DFT results

At the RPBE level, B in an interstitial site at an edge ⟨a⟩ dislocation on the prismatic plane of cobalt metal in P6$_{3}$/mmc (b = 1/3⟨11-20⟩, line direction [0001], slip plane (1$\bar{1}$00), one defect per 8.2 Å of dislocation line) shows a d$_{NN}$(B) at the dislocation core of 1.94 angstrom, a Löwdin charge on B at the dislocation core of -1.19 e, a Hirshfeld magnetic moment of B at the dislocation core of 0.10 μ_B, a distance of the lowest-energy site from the dislocation core centre of 1.0 angstrom and an excess Voronoi volume of the lowest-energy site, evaluated in the undecorated dislocation core of 5.0 %.